DFT results

According to HSE06, LiGaSeS [I2_12_12_1, orthorhombic] has a formation energy of -1.10 eV/atom.

According to rev-vdW-DF2, Ni4AuSn3 [P4/mmm] (remark: doubtful: it includes the strain energy of another functional's geometry) has a formation energy of -0.07 eV/atom.